Computed values

Co2InS2 (cobalt indium sulfide) (I4/mmm)
functional: PBEsol+SOC
magnetic moment per atom: 0.30 μB/atom

B2 rhodium aluminide
functional: r²SCAN
DOS within ~0.4 eV of E_F: 0.311 states/eV per atom

Co4Si (cobalt silicide) (I4/m)
functional: v2-sregTM
magnetic moment per atom: 0.90 μB/atom

VIrNiSi3 (vanadium iridium nickel silicide) (R3m)
functional: MACE-MPA-0 (machine-learned potential)
C44: 53.18 GPa
frequency of the highest optical mode at Γ in the computed cell: 317.6 cm-1
Poisson's ratio ν_H in the Hill approximation: 0.363
longitudinal sound velocity v_l (polycrystalline): 5.457 km/s
shear sound speed (polycrystalline): 2.530 km/s
Debye characteristic temperature from elastic data: 346.2 K

intermetallic Fe3Co (Pmmn)
functional: MEAM (force field)
shear modulus (VRH average): 26.75 GPa
modulus of elasticity (Hill average): 76.91 GPa
frequency of the highest optical mode at Γ in the computed cell: 282.7 cm-1
Poisson's ratio ν_H in the Hill approximation: 0.438
longitudinal sound velocity v_l (polycrystalline): 5.469 km/s
shear sound speed (polycrystalline): 1.820 km/s

HgCu2SbS4 (I-42m)
functional: HSE
computed electronic band gap: 0.00 eV

Ti2TaVN2 (titanium tantalum vanadium nitride) (P4mm)
functional: PBEsol+DMFT
maximum dynamically screened moment of a d shell in the paramagnetic state: 0.253 μB
highest instantaneous on-site magnetic moment of the d electrons: 1.832 μB
mass enhancement factor: 1.215

Sr2H2O2ClBr (P3m1)
functional: DD-RSH-CAM
median of the energy distribution of optical transitions: 12.84 eV

AlGaTeSSe (Cc), 1 + 1 superlattice
functional: HSE
crystal density: 3.842 g/cm³
average nearest-neighbor distance ⟨d_NN⟩: 2.375 Å
unit cell dimension a: 10.37 Å
cell parameter along the b axis: 9.885 Å
cell length c: 7.239 Å
lattice angle β of the conventional cell: 128.6 deg

HfFeIr2Co2Ga2 (P-4m2)
functional: optB86b-vdW
computed electronic band gap: 0.00 eV

intermetallic V2RuPt (Pmmm), 3 + 3 superlattice
functional: r²SCAN
average distance d_avg from Ru to the 12 nearest atoms: 2.678 Å

Ca2MgH6 (calcium magnesium hydride) (P-3m1)
functional: DFT-LDA
remark: doubtful
CBM effective mass: 0.43 m_e